First-principles data

VTiHfN3 in I4mm, no. 107 (biaxially strained by -1.2% in the (001) plane) was studied in r²SCAN, where its DOS within ~0.2 eV of E_F equals 0.453 states/eV per atom, its strain energy equals 6.465 meV per atom and its direction-averaged in-plane stress σ_ip (positive for tension) equals -9.094 GPa.
Within GGA-PBEsol, HfV2CN2 in I4/mmm, no. 139 (using the Zr2HfCN2 cell parameters) is found to have a DOS within ~0.2 eV of E_F of 0.892 states/eV per atom, a degree of spin polarisation around E_F of 50.93 % and a maximum spin magnetic moment on a single atom of 1.208 μB.